Ca12V7ReO32 in P1 | r2SCAN (remark: the magnetic order is undecided) | net magnetic moment μ: 0.04 μB per atom
ordered Ba0.75Sr0.25Hf0.0625Ti0.9375O3 in R3m, #160 | r2SCANh | net magnetic moment μ: 0.00 μB per atom
Ni4PdPt3 in P4/mmm, #123 | r2SCAN | net magnetic moment μ: 0.63 μB per atom
Ti5Rh in P4/mmm, #123 | r2SCAN | net magnetic moment μ: 0.00 μB per atom
Y2Ir3Al in R-3m, #166 | r2SCAN | net magnetic moment μ: 0.00 μB per atom
WRu3Si2 in P4/mmm | r2SCAN | net magnetic moment μ: 0.00 μB per atom
ordered AgInTe0.875SeS0.125 in C2, #5 | HSEsol | net magnetic moment μ: 0.00 μB per atom
ScHf2N3 in P-3m1, #164 | r2SCAN | net magnetic moment μ: 0.00 μB per atom
ZrCuSiAs in P4/nmm | PBEsol | net magnetic moment μ: 0.00 μB per atom
Er3Rh3Ga8 in Immm | r2SCAN (remark: 4f moments left out) | net magnetic moment μ: 0.00 μB per atom
ErInO3 in P63cm, #185 | r2SCAN (remark: 4f moments left out) | net magnetic moment μ: 0.00 μB per atom
La3CuGeS7 in P63 | HSE06 | net magnetic moment μ: 0.00 μB per atom
NbNiP in Pnma, #62 | r2SCAN | net magnetic moment μ: 0.00 μB per atom
pyrite-type GeN2 | r2SCAN | net magnetic moment μ: 0.00 μB per atom
Bi4SnTe7 in P-3m1, #164 | HSE06+D3 | net magnetic moment μ: 0.00 μB per atom
Hg2InBr in Cmcm, #63 | r2SCAN+rVV10 | net magnetic moment μ: 0.00 μB per atom